Calculated properties

| Crystal | Symmetry | Case | Functional | Remark | Defect formation enthalpy ΔHf [eV] |
|---|---|---|---|---|---|
| Ta2Ti3C5 (tantalum titanium carbide) | No. 166 | neutral titanium vacancy (VTi) (site 2 of 2), 40-atom simulation cell, with respect to the elemental phases | GGA-PBEsol | - | 7.93 |
| Mg5Ta3N8 (magnesium tantalum nitride) | No. 166 | neutral magnesium vacancy (VMg) (site 1 of 3), 32-atom simulation cell, with respect to the elemental phases | PET-OMat-S (machine-learned potential) | - | 3.21 |
| Nb7Rh | R-3m | neutral Rh vacancy, 32-atom cell, Nb-rich | DFT-LDA | doubtful: it includes the strain energy of another functional's geometry | 3.22 |
| Ge6STe5 | No. 1 | neutral lithium in an interstitial position (Li_{i}), 24-atom simulation cell, with respect to the elemental phases | HSE | doubtful: it includes the strain energy of another functional's geometry | -0.14 |
| Ta-Cr compound Ta8Cr | No. 139 | neutral tantalum vacancy (VTa) (8-fold site), supercell size: 27 atoms, chemical potential limit: Ta-rich | HSE | doubtful: it includes the strain energy of another functional's geometry | 2.89 |
| CaScSb (calcium scandium antimonide) | No. 129 | neutral scandium vacancy (VSc), 24-atom simulation cell, with respect to the elemental phases | HSE | doubtful: it includes the strain energy of another functional's geometry | 1.17 |
| In3Ga2Al2Sb7 (indium gallium aluminum antimonide) | No. 8 | neutral gallium-on-antimony antisite defect (GaSb) (site 4 of 7), 42-atom simulation cell, with respect to the elemental phases | PBEsol+D3 | doubtful: it includes the strain energy of another functional's geometry | 1.64 |
| Rh-Ag-Zn compound Rh2AgZn3 | No. 65 | neutral zinc vacancy (VZn) (14-fold site), 24-atom simulation cell, with respect to the elemental phases | vdW-DF3-opt1 | doubtful: it includes the strain energy of another functional's geometry | 2.30 |